{"formula": "baddeleyite (ZrO2)", "case": "Ti–Sr defect pair (Ti_Zr–Sr_Zr), charge -2, atom: O with 1 Ti at 1.78 Å, 1 Zr at 2.15 Å and 1 Sr at 2.38 Å, 1.8 Å from the defect", "xc": "HSE06 ΔSCF on r²SCAN geometries", "remark": "such values missed their lab check", "O 1s BE shift referenced to the same crystallographic site in the pristine host [eV]": -0.40, "O 1s core-level binding energy shift relative to the average over O sites in the perfect crystal [eV]": -0.65}
{"formula": "(0001) surface of β-Si3N4 covered with NH2 (6.0 nm⁻²) and NH (6.0 nm⁻²)", "case": "reaction N-H* + BEt3 → N-BEt2* + C2H6 (first ligand exchange), 1.50 nm² cell", "xc": "HSE06-D3(BJ)//r²SCAN+rVV10", "remark": "not checked against measurements", "reactant adsorption energy (negative if bound) [eV]": -1.05, "net energy change from isolated reactants to isolated products [eV]": -1.57, "reaction energy from isolated reactants to adsorbed products (before desorption) [eV]": -1.80, "desorption energy of the gas-phase product [eV]": 0.23}